Calculated properties

* BeMn3Te4 (space group P-4m2), +1.5% axial strain in the [110] direction: r2SCAN meta-GGA average strain perpendicular to the loading direction -0.570 %
* ZrTe (space group P-6m2), -3% uniaxial strain along [1-100]: r2SCAN meta-GGA average strain perpendicular to the loading direction 0.856 %
* gray As (space group R-3m), +2% uniaxial strain along [1-100]: r²SCAN+D3(BJ) average strain perpendicular to the loading direction -0.800 %
* AlFe2Ir2SnTi2 (space group P-4m2), -3% axial strain in the [110] direction: r2SCAN meta-GGA average strain perpendicular to the loading direction 0.979 %
* Al4Co3Pt (space group P4/mmm), +0.75% axial strain in the [110] direction: r2SCAN meta-GGA average strain perpendicular to the loading direction -0.194 %
* CsInMo2O8 (space group P-3m1), +2.4% axial strain in the [11-20] direction: HSE06 hybrid DFT average strain perpendicular to the loading direction -0.803 %
* Li2NaRh3S6 (space group R-3), +0.8% axial strain in the [0001] direction: HSE06 hybrid DFT average strain perpendicular to the loading direction -0.134 %
* MnSn2 (space group I4/mcm), +1.6% uniaxial strain along [001]: DFT (PBEsol) average strain perpendicular to the loading direction -0.335 %